O interstitial near the amorphous ZrO2/amorphous Al2O3 interface, a-ZrO2, 4.4 Å from interface 2, bonding 2 O + 1 Zr (charge +2) / 3 Zr (charge -2) by r2SCAN meta-GGA (remark: one site in one model; the glass itself may hold the carrier; the same calculation in HSE06 missed its lab check) -> transition level above valence band of amorphous ZrO2 (+1/0) 0.48 eV